Computed values

Within r2SCAN, TiSi3C4 in R3m, #160 (4 GPa) is found to have a mean atomic volume of 10.8 Å³/atom. Within HSE06, SrGeF6 in Fm-3m is found to have a mean atomic volume of 18.7 Å³/atom. Within PBEsol+U+SOC, Mg3CdSTe3 in R3m, #160 is found to have a mean atomic volume of 30.6 Å³/atom. Within r2SCAN, Ru2CO in I41/amd, #141 is found to have a mean atomic volume of 10.6 Å³/atom. Within rev-vdW-DF2, AlGa2BSb4 in P3m1, #156 ((0001)-plane biaxial strain: -1%) is found to have a mean atomic volume of 26.8 Å³/atom. Within HSE06, ZnSi in R-3m, #166 (remark: doubtful: it relaxed to a cell whose proportions differ from the given one's by over 8%) is found to have a mean atomic volume of 15.0 Å³/atom. ZnHg3Se2Te2 in Amm2, #38 was studied in PET-MAD-S 1.6+D3(BJ) (machine-learned potential), where its mean atomic volume equals 30.1 Å³/atom. Zn3Y2Mn in P4/mmm was studied in PET-OMat-S (machine-learned potential), where its mean atomic volume equals 19.9 Å³/atom.